{"formula": "rhombohedral ZnGa4As4S", "sg": "R3m, #160", "case": "free holes", "xc": "HSE06 + spin-orbit coupling", "highest power factor over relaxation time (300 K) [×10¹⁰ W/(m K² s)]": 3.0, "highest power factor over relaxation time (600 K) [×10¹⁰ W/(m K² s)]": 8.8, "highest power factor over relaxation time (900 K) [×10¹⁰ W/(m K² s)]": 18}
{"formula": "perovskite BaZrS3", "sg": "Pnma", "case": "holes", "xc": "HSE06 + spin-orbit coupling", "highest power factor over relaxation time (300 K) [×10¹⁰ W/(m K² s)]": 18, "highest power factor over relaxation time (600 K) [×10¹⁰ W/(m K² s)]": 38, "highest power factor over relaxation time (900 K) [×10¹⁰ W/(m K² s)]": 51}
{"formula": "monoclinic Ca2ZnF6", "sg": "P21/c, #14", "case": "mobile electrons", "xc": "r2SCAN + spin-orbit coupling", "highest power factor over relaxation time (300 K) [×10¹⁰ W/(m K² s)]": 3.2, "highest power factor over relaxation time (600 K) [×10¹⁰ W/(m K² s)]": 8.9, "highest power factor over relaxation time (900 K) [×10¹⁰ W/(m K² s)]": 16}
{"formula": "monoclinic NH4La(SO4)2", "sg": "P21/m, #11", "case": "mobile electrons", "xc": "r2SCAN + spin-orbit coupling", "remark": "The electrons are so heavy that they may hop rather than move in bands, which the calculation assumes", "highest power factor over relaxation time (300 K) [×10¹⁰ W/(m K² s)]": 0.61, "highest power factor over relaxation time (600 K) [×10¹⁰ W/(m K² s)]": 0.39, "highest power factor over relaxation time (900 K) [×10¹⁰ W/(m K² s)]": 0.31}